crystal, system, theory, remark, energy referenced to the polar Pca21 structure [meV per formula unit]
"P21/c ZrO2 with 3.12% of the cations replaced by Be, charge-balanced by O vacancies at 1.56% site concentration", "cell and ions relaxed to zero stress, single Zr31BeO63 SQS cell", DFT (PBEsol), not checked against measurements, -59.9
"antipolar orthorhombic (Pbca) ZrO2 with Gd on 3.12% of the cation sites, Ga on 3.12% of the cation sites and compensating vacancies on 1.56% of the O sites", "stress-free, one quasi-random Zr30GdGaO63 cell", r2SCAN meta-GGA, not checked against measurements, -8.4
"monoclinic Hf0.5Zr0.5O2 of space group P21/c doped with Gd (6.25% of cation sites) and Ti (3.12% of cation sites), compensated by vacancies on 1.56% of O sites", "cell and ions relaxed to zero stress, single Zr15Hf14Gd2TiO63 SQS cell", r2SCAN meta-GGA, not checked against measurements, -47.3
antipolar orthorhombic (Pbca) HfO2 with Ce on 3.12% of the cation sites, "stress-free, one quasi-random Hf31CeO64 cell", HSE06 on r2SCAN+rVV10 geometries, not checked against measurements, -11.8
tetragonal (P42/nmc) ZrO2 with Si on 6.25% of the cation sites and uncompensated vacancies on 1.56% of the O sites, "stress-free, one quasi-random Zr30Si2O63 cell", r2SCAN+rVV10, this method missed its lab check, -37.6
"La/Nb-codoped HfO2 in the antipolar Pbca phase, 3.12 cation% La and 3.12 cation% Nb", "cell and ions relaxed to zero stress, single Hf30LaNbO64 SQS cell", r2SCAN meta-GGA, not checked against measurements, -15.6
"tetragonal P42/nmc HfO2 with Al and Ta substituting 12.5% and 12.5% of the cations, respectively", "cell and ions relaxed to zero stress, single Hf24Al4Ta4O64 SQS cell", DFT-LDA, "the same calculation in r2SCAN+rVV10 missed its lab check; the tetragonal cell is distorted, and is tetragonal only on average", 2.9
"antipolar orthorhombic HfO2 (Pbca) with 3.12 cat.% Al, 3.12 cat.% Sc and charge-compensating oxygen vacancies (1.56% of O sites)", "cell and ions relaxed to zero stress, single Hf30AlScO63 SQS cell", HSE06 on r2SCAN+rVV10 geometries, not checked against measurements, -7.6
tetragonal P42/nmc ZrO2 co-doped with Gd on 6.25% of cation sites and F on 3.12% of anion sites, "cell and ions relaxed to zero stress, single Zr30Gd2O62F2 SQS cell", DFT (PBEsol), the same calculation in r2SCAN+rVV10 missed its lab check, 22.7
monoclinic (P21/c) ZrO2 with Ni on 3.12% of the cation sites and compensating vacancies on 1.56% of the O sites, "stress-free, one quasi-random Zr31NiO63 cell", DFT (PBEsol), not checked against measurements, -45.1
"Y/Nb-codoped ZrO2 in the antipolar Pbca phase, 6.25 cation% Y and 6.25 cation% Nb", "cell and ions relaxed to zero stress, single Zr28Y2Nb2O64 SQS cell", r2SCAN meta-GGA, not checked against measurements, -8.6
C-doped monoclinic HfO2 (P21/c) with 6.25% of cation sites substituted, "cell and ions relaxed to zero stress, single Hf30C2O64 SQS cell", r2SCAN meta-GGA, not checked against measurements, -64.4